Calculated properties

Calculations on V$_{3}$B$_{4}$ (vanadium boride) (Immm) (averaged over orientations, single crystal with fully diffuse surfaces) with RPBE + a Boltzmann size-effect model (remark: not checked against measurements; its bulk resistivity comes from a calculation that missed its lab check) yield a 295 K resistivity of a square nanowire, 5 nm × 5 nm cross-section of 29.1 μΩ·cm, a 295 K resistivity of a square nanowire, 10 nm × 10 nm cross-section of 19.7 μΩ·cm, a 295 K resistivity of a square nanowire, 20 nm × 20 nm cross-section of 15.0 μΩ·cm and a 295 K resistivity of a square nanowire, 50 nm × 50 nm cross-section of 12.3 μΩ·cm. Calculations on tetra-auricupride (CuAu) ((101) top surface, current in that plane and perpendicular to [010], single crystal with fully diffuse surfaces) with RPBE + a Boltzmann size-effect model (remark: not checked against measurements; its bulk resistivity comes from a calculation that missed its lab check; the lattice has imaginary phonons at 295 K in one or more functionals) yield a 295 K resistivity of a square nanowire, 5 nm × 5 nm cross-section of 23.3 μΩ·cm, a 295 K resistivity of a square nanowire, 10 nm × 10 nm cross-section of 13.2 μΩ·cm and a 295 K resistivity of a square nanowire, 20 nm × 20 nm cross-section of 8.13 μΩ·cm. With r2SCAN + a Boltzmann size-effect model, we obtain for CaC2-type YC$_{2}$ ((110) top surface, current along [1-11], single crystal with fully diffuse surfaces) (remark: not checked against measurements; its bulk resistivity comes from a calculation that missed its lab check) a 295 K resistivity of a square nanowire, 5 nm × 5 nm cross-section of 31.6 μΩ·cm, a 295 K resistivity of a square nanowire, 10 nm × 10 nm cross-section of 22.1 μΩ·cm and a 295 K resistivity of a square nanowire, 20 nm × 20 nm cross-section of 17.4 μΩ·cm. Calculations on WAlB (Cmcm) ((100) top surface, current in that plane and perpendicular to [001], single crystal with fully diffuse surfaces) with r2SCAN + a Boltzmann size-effect model (remark: not checked against measurements; its bulk resistivity comes from a calculation that missed its lab check) yield a 295 K resistivity of a square nanowire, 5 nm × 5 nm cross-section of 198 μΩ·cm, a 295 K resistivity of a square nanowire, 10 nm × 10 nm cross-section of 127 μΩ·cm and a 295 K resistivity of a square nanowire, 20 nm × 20 nm cross-section of 90.7 μΩ·cm.